Calculated properties

formula, space group, theory, mean electron mass [electron masses]
trigonal Hf2S3Se5Zr2, No. 156, r2SCAN+SOC, 0.52